Within DFT-HSE06, polar orthorhombic (Pca21) HfO2 with Al on 3.12% of the cation sites and P on 3.12% of the cation sites (stress-free, one quasi-random Hf30AlPO64 cell) (remark: not checked against measurements; a more distorted form of the stress-free polar phase is lower) is found to have a theoretical band gap (counting any defect levels) of 6.00 eV.